| Formula | Case | Method | Remark | Activation barrier (from the adsorbed state) [eV] | Transition-state energy (relative to the separated reactants) [eV] | Overall barrier (largest rise from any state to a later one) [eV] |
|---|---|---|---|---|---|---|
| bare α-quartz SiO2(0001), closed by siloxane bridges | reaction WF6 → WF5* + F* (dissociative adsorption), 1.44 nm² cell | rev-vdW-DF2//r2SCAN+rVV10 | r2SCAN+rVV10 missed its lab check on barriers; may be largely strain | 2.57 | 2.36 | 2.57 |